Calculated properties

Formula & Case & Theory & Remark & Result \\
\hline
the reaction Rh(EtCp)(CO)2* → Rh(EtCp)(CO)* + CO* on Rh(111) precovered with 7.6 CO per nm² & 1.57 nm² cell & r2SCAN+rVV10//rev-vdW-DF2 & the same calculation in rev-vdW-DF2 missed its lab check on clean surfaces' barriers; the slab's lower magnetic state isn't used & activation energy (E$_{a}$) relative to the adsorbed reactant state 0.03 eV; transition-state destabilisation relative to the clean surface, both energies referenced to the gas (positive = less stable) 0.35 eV \\
CF(ads) → C(ads) + F(ads) on Ru(0001) covered with 5.9 N atoms nm⁻² & A = 1.02 nm² & rev-vdW-DF2 & this method missed its lab check on clean surfaces' barriers & activation energy (E$_{a}$) relative to the adsorbed reactant state 1.55 eV; reverse activation barrier from the separately adsorbed products 1.08 eV; transition-state destabilisation relative to the clean surface, both energies referenced to the gas (positive = less stable) 1.10 eV \\
surface reaction CHCCCHCCHO_ads → CHCCCHCCO_ads + H_ads on single-crystal Ir(100) & - & rev-vdW-DF2 & this method missed its lab check & activation energy (E$_{a}$) relative to the adsorbed reactant state 0.66 eV \\